First-principles data

## β-Si3N4, interstitial iridium atom, charge 0, spin 1/2, about C1 symmetry, nucleus: Si with 4 N at 1.74 to 1.82 Å and 1 Ir at 2.34 Å, 2.34 Å from the atom with the most spin
HSE06 results
remark: the isotropic part lacks core polarization
²⁹Si a_iso: 12.1 MHz
axial component b of the ²⁹Si hyperfine tensor (A∥ = a + 2b): -0.59 MHz

## 4H-SiC, defect pair of beryllium at the silicon position and an interstitial hydrogen atom, 4H polytype, charge 0, spin 1/2, on the quasi-cubic site of Si, about C1 symmetry, nucleus: Si with 4 C at 1.86 to 1.90 Å, 1.86 Å from the atom with the most spin
HSE06 results
remark: the isotropic part lacks core polarization
²⁹Si a_iso: 19.9 MHz
axial component b of the ²⁹Si hyperfine tensor (A∥ = a + 2b): 0.32 MHz

## diamond cubic Si, defect pair of a substitutional boron impurity and a substitutional selenium impurity, charge 0, spin 1/2, about Cs symmetry, nucleus: Si with 3 Si at 2.34 to 2.35 Å and 1 Se at 2.51 Å, 4.02 Å from the atom with the most spin
r²SCAN on HSE06 geometries results
remark: probably depends on the cell's size; the isotropic part lacks core polarization
²⁹Si a_iso: -26.4 MHz
axial component b of the ²⁹Si hyperfine tensor (A∥ = a + 2b): -10.2 MHz